DFT results

1. Mo2W in Fmmm, (100)-oriented surface, thickness t = 6.3 Å: WC E_vac − E_F 3.6 eV
2. C4PdPtRb4 in C2/m: PET-OMat-S+D3(BJ) (machine-learned potential) bulk modulus B 37 GPa
3. BiSbSeTe2, tin substitutional on antimony in a sheet, site fraction 1/4: PET-OMat-S (machine-learned potential) ΔE_sub -0.2 eV
4. HfS6Zr2, atomically thin sheet: HSE ionization energy 6.9 eV
5. SnSiO4 in P21212: PBE0@PBE computed energy band gap 5.2 eV
6. ordered Au2As0.5P2.5 in Cm: HSE computed energy band gap 0.2 eV
7. C3Nb4Ta2 in C2/m, (110)-oriented surface, thickness t = 9.2 Å: PET-OMat-S (machine-learned potential) surface energy 3.0 J/m^2
8. AlB2-type TiB2 in P6/mmm: optB86b-vdW DOS near E_F (about ±0.4 eV) 0.131 states/eV per atom
9. ordered Si0.5Ge0.5O2 in P21, (100)-oriented surface, thickness t = 4.3 Å: HSE06@PBE ionization energy 9.7 eV
10. ordered ZnSe0.25Te0.125S0.625 in Pm: GGA-PBE avg. distance from Te to its 4 NNs 2.581 angstrom, avg. distance from S to its 4 NNs 2.387 angstrom
11. GeSb2Se2Te2 in R3m, Cd substituting for Sb (next to 6 Se), 1 in 8: PET-OMat-S (machine-learned potential) (remark: doubtful: it includes the strain energy of another functional's geometry) ΔE_sub -0.6 eV
12. ordered Ga0.375Al0.625Sb0.375As0.625 in Cm: PET-OMat-S+D3(BJ) (machine-learned potential) G_VRH 34.45 GPa, VRH-averaged elastic modulus E 87.26 GPa, Γ-point frequency of the computational cell's topmost phonon branch 360.1 1/cm, mixing enthalpy with respect to Cm Ga3Al5Sb8 and Cm Ga3Al5As8 29.27 meV per atom, ν_H 0.266, Vickers hardness H_V from an empirical formula 5.203 GPa